α-cristobalite SiO2(101) with 4.9 single silanols per nm², surface O atom (bonded to Si, and to Ga of the adsorbate; accepting an H bond from O; 0.4 Å below the adsorbate-free surface's top heavy atom) beside the adsorbed product of the step O-H* + GaEt3 → O-GaEt2* + C2H6, coverage 0.61 per nm²
functional: HSE06 ΔSCF on r²SCAN+rVV10 geometries
remark: its lab check passed, but had no case like this; the product may have lower forms
O 1s core-electron binding energy (CEBE) from the adsorbate-free substrate's vacuum level on a scale anchored to one measured line: 536.33 eV
EB(O 1s) − EB(substrate O 1s): -1.62 eV